Computed values

We ran DFT (LDA) on Lu/Ta co-doped tetragonal HfO2 (P42/nmc) with 6.25% Lu and 6.25% Ta on the cation sites (fully relaxed, single Hf28Lu2Ta2O64 SQS) (remark: not checked against measurements; the tetragonal cell is distorted, and is tetragonal only on average) and found that its pseudocubic lattice parameter, shortest axis is 5.007 Å, its intermediate pseudocubic lattice parameter is 5.021 Å and its longest pseudocubic lattice parameter is 5.098 Å.

We ran DFT-PBEsol on polar orthorhombic (Pca21) Hf0.5Zr0.5O2 with Al on 6.25% of the cation sites and compensating vacancies on 1.56% of the O sites (clamped to the polar phase's (111) plane at -1% biaxial strain, in its own lowest orientation, one quasi-random Hf15Zr15Al2O63 cell) (remark: not checked against measurements) and found that its pseudocubic lattice parameter, shortest axis is 5.008 Å, its intermediate pseudocubic lattice parameter is 5.022 Å and its longest pseudocubic lattice parameter is 5.209 Å.

When tetragonal (P42/nmc) ZrO2 with Gd on 12.5% of the cation sites and compensating vacancies on 3.12% of the O sites (clamped to the polar phase's (111) plane at +2% biaxial strain, in its own lowest orientation, one quasi-random Zr28Gd4O62 cell) is calculated with DFT-PBEsol (remark: not checked against measurements; the tetragonal cell is distorted, and is tetragonal only on average), the pseudocubic lattice parameter, shortest axis is 5.164 Å, the intermediate pseudocubic lattice parameter is 5.175 Å and the longest pseudocubic lattice parameter is 5.210 Å.

When Sc/Ta co-doped tetragonal Hf0.5Zr0.5O2 (P42/nmc) with 12.5% Sc and 12.5% Ta on the cation sites (fully relaxed, single Hf12Zr12Sc4Ta4O64 SQS) is calculated with r2SCAN+rVV10 (remark: not checked against measurements), the pseudocubic lattice parameter, shortest axis is 5.055 Å, the intermediate pseudocubic lattice parameter is 5.056 Å and the longest pseudocubic lattice parameter is 5.185 Å.

We ran r2SCAN+rVV10 on monoclinic (P21/c) Hf0.5Zr0.5O2 with Y on 6.25% and Sc on 6.25% of cation sites and compensating vacancies on 3.12% of O sites (fully relaxed, single Hf14Zr14Y2Sc2O62 SQS) (remark: not checked against measurements) and found that its pseudocubic lattice parameter, shortest axis is 5.163 Å, its intermediate pseudocubic lattice parameter is 5.187 Å and its longest pseudocubic lattice parameter is 5.320 Å.

We ran hybrid DFT (HSE06) on Si-doped tetragonal ZrO2 (P42/nmc) with 6.25% of the cation sites substituted (fully relaxed, single Zr30Si2O64 SQS) (remark: not checked against measurements; the tetragonal cell is distorted, and is tetragonal only on average) and found that its pseudocubic lattice parameter, shortest axis is 5.054 Å, its intermediate pseudocubic lattice parameter is 5.067 Å and its longest pseudocubic lattice parameter is 5.210 Å.

We ran DFT (r2SCAN) on antipolar orthorhombic (Pbca) Hf0.5Zr0.5O2 doped with 6.25 cat.% Ge (epitaxially strained to the (111) plane of the polar phase at -1% biaxial strain, in its own lowest-energy orientation, single Hf15Zr15Ge2O64 SQS) (remark: not checked against measurements) and found that its pseudocubic lattice parameter, shortest axis is 5.009 Å, its intermediate pseudocubic lattice parameter is 5.049 Å and its longest pseudocubic lattice parameter is 5.234 Å.

We ran DFT-PBEsol on non-polar orthorhombic (Pbcn) HfO2 with Se on 6.25% of the anion sites (fully relaxed Hf32O60Se4 supercell) (remark: not checked against measurements) and found that its pseudocubic lattice parameter, shortest axis is 5.036 Å, its intermediate pseudocubic lattice parameter is 5.230 Å and its longest pseudocubic lattice parameter is 5.722 Å.

We ran DFT (LDA) on Mg-doped t-Hf0.5Zr0.5O2 (P42/nmc) with 3.12% cation substitution, 1.56% charge-compensating and 3.12% uncompensated O vacancies per O site (fully relaxed, single Zr16Hf15MgO61 SQS) (remark: not checked against measurements; the tetragonal cell is distorted, and is tetragonal only on average) and found that its pseudocubic lattice parameter, shortest axis is 5.023 Å, its intermediate pseudocubic lattice parameter is 5.034 Å and its longest pseudocubic lattice parameter is 5.089 Å.

We ran DFT-PBEsol on Mg-doped tetragonal (P42/nmc) Hf0.5Zr0.5O2 with Mg on 3.12% of cation sites and compensating vacancies on 1.56% of O sites (epitaxially strained to the (001) plane of the polar phase at 0% biaxial strain, in its own lowest-energy orientation, single Zr16Hf15MgO63 SQS) (remark: not checked against measurements) and found that its pseudocubic lattice parameter, shortest axis is 5.033 Å, its intermediate pseudocubic lattice parameter is 5.057 Å and its longest pseudocubic lattice parameter is 5.234 Å.

We ran r2SCAN+rVV10 on Al-doped tetragonal (P42/nmc) HfO2 with Al on 6.25% of cation sites and compensating vacancies on 1.56% of O sites (epitaxially strained to the (111) plane of the polar phase at -3% biaxial strain, in its own lowest-energy orientation, single Hf30Al2O63 SQS) (remark: not checked against measurements; the tetragonal cell is distorted, and is tetragonal only on average) and found that its pseudocubic lattice parameter, shortest axis is 5.038 Å, its intermediate pseudocubic lattice parameter is 5.081 Å and its longest pseudocubic lattice parameter is 5.197 Å.

When antipolar orthorhombic (Pbca) Hf0.5Zr0.5O2 doped with 6.25 cat.% Ce (epitaxially strained to the (111) plane of the polar phase at -3% biaxial strain, in its own lowest-energy orientation, single Hf15Zr15Ce2O64 SQS) is calculated with DFT (LDA) (remark: not checked against measurements), the pseudocubic lattice parameter, shortest axis is 4.955 Å, the intermediate pseudocubic lattice parameter is 4.987 Å and the longest pseudocubic lattice parameter is 5.147 Å.

When yttrium and tantalum co-doped Hf0.5Zr0.5O2, monoclinic P21/c polymorph, 12.5% and 12.5% of cation sites respectively (fully relaxed, single Hf12Zr12Y4Ta4O64 SQS) is calculated with DFT (LDA) (remark: not checked against measurements), the pseudocubic lattice parameter, shortest axis is 5.078 Å, the intermediate pseudocubic lattice parameter is 5.182 Å and the longest pseudocubic lattice parameter is 5.227 Å.

We ran r2SCAN+rVV10 on polar orthorhombic (Pca21) ZrO2 with Ca on 3.12% of the cation sites and compensating vacancies on 1.56% of the O sites (clamped to the polar phase's (001) plane at +1% biaxial strain, in its own lowest orientation, one quasi-random Zr31CaO63 cell) (remark: not checked against measurements) and found that its pseudocubic lattice parameter, shortest axis is 5.042 Å, its intermediate pseudocubic lattice parameter is 5.115 Å and its longest pseudocubic lattice parameter is 5.326 Å.

We ran DFT (r2SCAN) on tetragonal (P42/nmc) ZrO2 with Sr on 3.12% of the cation sites and compensating vacancies on 1.56% of the O sites (clamped to the polar phase's (111) plane at +1% biaxial strain, in its own lowest orientation, one quasi-random Zr31SrO63 cell) (remark: not checked against measurements; the tetragonal cell has distorted in this method) and found that its pseudocubic lattice parameter, shortest axis is 5.128 Å, its intermediate pseudocubic lattice parameter is 5.134 Å and its longest pseudocubic lattice parameter is 5.249 Å.

We ran r2SCAN+rVV10 on Pbca ZrO2 doped with 6.25% Sn on the cation sublattice plus 1.56% uncompensated vacancies on the O sublattice (fully relaxed, single Zr30Sn2O63 SQS) (remark: not checked against measurements) and found that its pseudocubic lattice parameter, shortest axis is 5.021 Å, its intermediate pseudocubic lattice parameter is 5.095 Å and its longest pseudocubic lattice parameter is 5.264 Å.

We ran DFT (LDA) on In/Ta co-doped tetragonal HfO2 (P42/nmc) with 3.12% In and 3.12% Ta on the cation sites (fully relaxed, single Hf30InTaO64 SQS) (remark: not checked against measurements) and found that its pseudocubic lattice parameter, shortest axis is 5.004 Å, its intermediate pseudocubic lattice parameter is 5.005 Å and its longest pseudocubic lattice parameter is 5.113 Å.

When yttrium-doped ZrO2, monoclinic P21/c polymorph, 6.25% cation-site substitution, 1.56% of O sites vacant as compensation (epitaxially strained to the (111) plane of the polar phase at +2% biaxial strain, in its own lowest-energy orientation, single Zr30Y2O63 SQS) is calculated with DFT (LDA) (remark: not checked against measurements), the pseudocubic lattice parameter, shortest axis is 4.951 Å, the intermediate pseudocubic lattice parameter is 5.092 Å and the longest pseudocubic lattice parameter is 5.304 Å.

When tetragonal (P42/nmc) HfO2 co-doped with La on 12.5% and Ce on 6.25% of the cation sites, with compensating vacancies on 3.12% of the O sites (fully relaxed, single Hf26La4Ce2O62 SQS) is calculated with DFT-PBEsol (remark: not checked against measurements; the tetragonal cell is distorted, and is tetragonal only on average), the pseudocubic lattice parameter, shortest axis is 5.125 Å, the intermediate pseudocubic lattice parameter is 5.162 Å and the longest pseudocubic lattice parameter is 5.248 Å.

When Si-substituted Pca2₁ ZrO2, 6.25% of cation sites (epitaxially strained to the (001) plane of the polar phase at +1% biaxial strain, in its own lowest-energy orientation, single Zr30Si2O64 SQS) is calculated with r2SCAN+rVV10 (remark: not checked against measurements; the best-oriented polar phase is strongly distorted), the pseudocubic lattice parameter, shortest axis is 5.020 Å, the intermediate pseudocubic lattice parameter is 5.099 Å and the longest pseudocubic lattice parameter is 5.359 Å.

We ran hybrid DFT (HSE06) on HfO2 with the monoclinic P21/c structure and 3.12% cationic substitution by Ce (fully relaxed, single Hf31CeO64 SQS) (remark: not checked against measurements) and found that its pseudocubic lattice parameter, shortest axis is 5.142 Å, its intermediate pseudocubic lattice parameter is 5.183 Å and its longest pseudocubic lattice parameter is 5.316 Å.

We ran r2SCAN+rVV10 on tetragonal (P42/nmc) ZrO2 with Ge on 12.5% of the cation sites, the dopants occupying adjacent cation planes in turn, normal to the b axis of the polar phase (fully relaxed Zr28Ge4O64 supercell) (remark: not checked against measurements) and found that its pseudocubic lattice parameter, shortest axis is 5.024 Å, its intermediate pseudocubic lattice parameter is 5.086 Å and its longest pseudocubic lattice parameter is 5.160 Å.

We ran r2SCAN+rVV10 on Al-doped t-HfO2 (P42/nmc) with 6.25% cation substitution, 1.56% charge-compensating and 3.12% uncompensated O vacancies per O site (fully relaxed, single Hf30Al2O61 SQS) (remark: not checked against measurements; the tetragonal cell is distorted, and is tetragonal only on average) and found that its pseudocubic lattice parameter, shortest axis is 5.036 Å, its intermediate pseudocubic lattice parameter is 5.039 Å and its longest pseudocubic lattice parameter is 5.144 Å.

We ran DFT (r2SCAN) on Gd-doped antipolar orthorhombic Pbca ZrO2 with 6.25% Gd on the cation sites and 1.56% charge-compensating O vacancies on the O sites (epitaxially strained to the (111) plane of the polar phase at -2% biaxial strain, in its own lowest-energy orientation, single Zr30Gd2O63 SQS) (remark: not checked against measurements) and found that its pseudocubic lattice parameter, shortest axis is 5.034 Å, its intermediate pseudocubic lattice parameter is 5.097 Å and its longest pseudocubic lattice parameter is 5.247 Å.